{"formula": "gaseous Ru(CO)(tBu-dad)", "case": "name: carbonyl(1,4-di-tert-butyl-1,4-diazabutadiene)ruthenium", "xc": "ωB97X-D3(BJ)", "remark": "a ground state's spin is unsure", "Hirshfeld charge on the Ru atom [e]": 0.32, "Hirshfeld charge on the carbonyl ligand [e]": -0.20, "Hirshfeld charge on the 1,4-di-tert-butyl-1,4-diazabutadiene ligand [e]": -0.12}